Simulation summary

formula & symmetry & system & functional & remark & result \\
\hline
Sn₃As₄ & R3̄m, no. 166 & - & PBEsol & - & B_0 58 GPa \\
La3Cu2O6 & I4/mmm & - & r2SCAN, for the best-conducting or the mean polarisation & - & photon energy at which the imaginary part of the interband dielectric function reaches 1 (highest-conductivity polarization or polarization average) 2.30 eV; E_pl of the lowest plasmon mode (best-conducting or average polarization) 1.47 eV \\
VRh₃ & Pm3̄m, no. 221 & (221) surface & r2SCAN & - & γ_surf 2.70 J/m2 \\
CuSiTe3 & P-31m & - & rev-vdW-DF2 & - & ρ_calc 6.07 g/cc; energy relative to the most stable decomposition products 82 meV per atom; total DOS at the Fermi energy 0.66 per eV per atom \\
CaCo₂MnO₆ & Cm, no. 8 & - & HSE06 & - & calculated E_g 3.86 eV \\
CaY7Bi2Se6 & Fm-3m & - & r2SCAN+rVV10 & - & cell volume per atom 25.9 Å³ per atom \\
Re₃Ir & P6₃/mmc, no. 194 & - & r2SCAN & - & cell volume per atom 14.5 Å³ per atom \\
Mg₂Os₄Si₅ & Ibam, no. 72 & (121) surface & r2SCAN & perhaps lowered by a distortion & γ_surf 1.04 J/m2 \\